[r2SCAN+rVV10] pristine NiAl (110) facet, surface Ni atom (bonded to 6 Al and 3 Ni, and to C of the adsorbate; 0.1 Å below the adsorbate-free surface's top heavy atom; one of 2 alike) beside reacted Cr(CO)6 (split into C5CrO5 (on Al and Ni) and CO (on Ni)), coverage 1.08 per nm² (remark: other products may be lower): shortest bond length Ni-Al = 2.36 Å, longest bond length Ni-Al = 2.62 Å, shortest bond length Ni-Ni = 2.63 Å, longest bond length Ni-Ni = 2.86 Å, bond length Ni-C (to the adsorbate) = 1.86 Å